[r2SCAN+rVV10] H-terminated Si(110) (one H per surface Si atom), etch step (*Si)SiH3 + *Si-H → *Si-*Si + SiH4(g) (SiH4 leaving, with a neighbour's H; once the site has reacted with 2 H2), 1.25 nm² cell (remark: this method missed its lab check on barriers; a higher saddle may lie on the way; may include the relief of strain in an etched pit; the saddle covers only part of the step): reverse barrier height measured from the adsorbed product state = 1.59 eV
[HSE06-D3(BJ)//r2SCAN+rVV10 with a ωB97M-V cluster correction] β-Si3N4(0001) with a mixed termination of 6.0 OH nm⁻² and 6.0 NH nm⁻², etch step (*N)2(*NH)Si(OH) + HF(g) + NH3(g) → (*N)(*NH)SiF(OH) + *NH + NH3(g) (HF breaking the Si-N back bond (to *N), with NH3 as the proton's relay), 1.50 nm² cell (remark: r2SCAN+rVV10 missed its lab check on barriers; a higher saddle may lie on the way; the saddle covers only a later part of the step; the saddle covers only part of the step; the surface is metastable, as it has a lower form): reverse barrier height measured from the adsorbed product state = 0.49 eV
[HSE06-D3(BJ)//r2SCAN+rVV10] (101) surface of α-cristobalite SiO2 with 4.9 Q³ silanols per nm², reaction O-SiCl3* + H2O + pyridine → O-SiCl2(OH)* + pyridine·HCl (co-reactant's ligand exchange; following O-H* + SiCl4 → O-SiCl3* + HCl; the grafted Si is bonded to one O of the surface), 1.63 nm² cell (remark: r2SCAN+rVV10 missed its lab check on barriers; a higher saddle may lie on the way; the saddle covers only a later part of the step; the saddle covers only part of the step): Ea,rev (from adsorbed products) = 0.67 eV